Crystal & Space group & System & Theory & Remark & Result & observed \\
\hline
NbC & P63/mmc & on the lattice of NbN & PW91 & - & average DOS within approximately ±0.2 eV of the Fermi level 0.550 states/eV per atom; average Fermi velocity 4.274 10⁵ m/s & - \\
cobalt nickel silicide CoNi$_4$Si$_{10}$ & Immm & - & DFT (PBE) & - & E$_f$ -0.4 eV per atom & - \\
tantalum oxide Ta$_2$O$_5$ & Cmmm & +1.5% biaxial strain in the (001) plane & DFT (PBE) & - & average electronic part of the relative permittivity 5.476; n$_∞$ (orientational average) 2.340 & unstrained Ta2O5 (phase not stated): electronic permittivity = 4.84 (from refractive index squared), refractive index = 2.24 (single crystal, at 514.5 nm) \\
Cd$_2$AsI & R$\bar{3}$m & - & DFT (LDA) & - & lowest zone-centre optic mode frequency (negative when imaginary) 35.23 cm⁻¹ & - \\
strontium scandium tantalum oxide Sr$_2$ScTaO$_6$ & P4/mmm & - & DFT (PBE) & doubtful & CBM effective mass 0.43 m₀ & - \\
tetragonal HfO$_2$ & - & at 4 GPa & DFT (LDA) & - & static dielectric constant κ 43 & HfO2 (phase not stated) at ambient pressure: static permittivity = 25 (bulk value) \\
VSSe & P3m1 & on the lattice of SnSSe & PBE+D3(BJ) & - & average DOS within approximately ±0.2 eV of the Fermi level 1.173 states/eV per atom; electron spin polarization in an energy window around E$_F$ 86.05 %; highest spin moment of any atom 1.333 Bohr magnetons & - \\
hafnium zirconium niobium oxide Hf$_2$ZrNbO$_8$ & P$\bar{4}$m2 & +1.2% biaxial strain in the (001) plane & PET-OMat-S (machine-learned potential) & - & strain energy per atom 5.328 meV atom⁻¹; mean in-plane stress σ$_∥$ (positive = tensile) 6.227 GPa & - \\
Zr-W-Mn-Os compound ZrWMnOs & I$\bar{4}$m2 & - & DFT (r2SCAN) & - & magnetization M 0.0 Bohr magnetons per atom & - \\
cubic ScN & - & +1% biaxial strain in the (111) plane & DFT (PBEsol) & - & calculated band gap 0.0 eV & unstrained ScN (Fm-3m): band gap = 0.9 eV \\
Cu-Pd-Ni-Sn compound Cu$_4$PdNiSn$_2$ & Pmm2 & - & MACE-MPA-0 (machine-learned potential) & - & lowest zone-centre optic mode frequency (negative when imaginary) 78.71 cm⁻¹ & - \\
molybdenum iron gallium germanide MoFeGa$_2$Ge$_2$ & P$\bar{4}$m2 & +1.6% uniaxial strain along [100] & DFT (LDA) & - & magnetization M 0.3 Bohr magnetons per atom & - \\
A15 Mo$_3$Si & - & - & SevenNet-l3i5 (machine-learned potential) & - & isotropic shear modulus μ (Hill approximation) 75.39 GPa; Young's modulus (Voigt–Reuss–Hill average) 206.6 GPa; C11 385.2 GPa; C12 205.3 GPa; C44 66.98 GPa; polycrystalline Poisson's ratio ν (Hill average) 0.370 & Young's modulus = 304.11 GPa, C11 = 505 GPa (single crystal, nanoindentation), C44 = 130 GPa (single crystal, nanoindentation) \\
MgGa$_2$GeN$_4$ & I$\bar{4}$ & - & PET-MAD-S 1.6 (machine-learned potential) & - & lowest zone-centre optic mode frequency (negative when imaginary) 210.0 cm⁻¹ & - \\
Bi$_3$AsSe$_6$ & - & free-standing 2D crystal, +1.2% uniaxial strain along a shortest lattice vector & DFT (r2SCAN) & doubtful & valence band maximum below the vacuum level 6.1 eV & - \\
ZnSiSe3 & - & sheet & DFT (r2SCAN) & - & E$_f$ -0.3 eV per atom & - \\
rutile NiF$_2$ & - & +1.2% biaxial strain in the (001) plane & DFT (PBEsol) & - & magnetization M 0.0 Bohr magnetons per atom & - \\
Al$_2$NP & P3m1 & on the lattice of Ga2NP & MACE-MPA-0 (machine-learned potential) & - & lowest zone-centre optic mode frequency (negative when imaginary) 162.9 cm⁻¹ & - \\
Pd$_3$PtSe$_4$S$_4$ & P$\bar{1}$ & -1.5% biaxial strain in the (001) plane & DFT (PBEsol) & - & mean in-plane stress σ$_∥$ (positive = tensile) -1.703 GPa & - \\
Sn$_2$SrCaZr$_4$O$_{12}$ & I4/mmm & - & DFT (LDA) & - & E$_f$ -3.1 eV per atom & - \\
lanthanum silver titanium oxide LaAgTi$_2$O$_6$ & P4/mmm & +3.6% biaxial strain in the (001) plane & PBEsol+U & doubtful & CBM effective mass 0.73 m₀ & - \\
SnGe$_5$Se$_6$ & Pm & - & HSE06@PBE & doubtful: the step to a band edge, which was taken from another method's bands, may not hold here & calculated E$_g$^dir 0.423 eV & - \\
cobalt nickel silicide Co$_2$NiSi$_6$ & Immm & - & PW91 & - & average DOS within approximately ±0.2 eV of the Fermi level 0.251 states/eV per atom & - \\
indium gallium antimonide InGa$_2$Sb$_3$ & Cm & Cm order with 44% unlike pairs & SevenNet-0 (machine-learned potential) & - & Debye characteristic temperature from elastic data 167.3 K & - \\
cubic perovskite BaBiO$_3$ & - & started as Pm-3m & DFT (PBEsol) & - & E$_f$ -1.9 eV per atom & - \\
strontium calcium titanium oxide Sr$_2$CaTi$_3$O$_9$ & P4/mmm & at 6 GPa & DFT (PBEsol) & doubtful & hole effective mass m$_h$* harmonically averaged over directions 1.104 m₀ & - \\
PdPtSbP & P3m1 & - & DFT (PBEsol) & - & calculated density 10.45 g/cm^3; mean NN distance 2.580 Å; lattice constant a 3.838 Å; unit-cell edge length c 5.660 Å; average of the 6 shortest interatomic distances from the P site 2.587 Å & - \\
MgCdHgTe3 & P3m1 & - & DFT (LDA) & - & lowest zone-centre optic mode frequency (negative when imaginary) 18.78 cm⁻¹ & - \\
tantalum oxide TaO$_2$ & I4$_1$/amd & - & DFT (PBE) & - & N(E$_F$) 0.237 states/eV per atom; energy relative to the I41/a phase 36.94 meV atom⁻¹ & - \\
CdHgSSe & P3m1 & - & DFT (PBEsol) & - & lowest zone-centre optic mode frequency (negative when imaginary) 27.06 cm⁻¹ & - \\
lead aluminum tin oxide PbAl$_2$SnO$_6$ & R32 & - & RPBE & doubtful: it includes the strain energy of another functional's geometry & E$_f$ -1.7 eV per atom & - \\
sodium manganese zinc phosphide Na$_2$MnZnP$_2$ & P$\bar{4}$m2 & - & DFT (PBE) & - & E$_f$ -0.4 eV per atom & - \\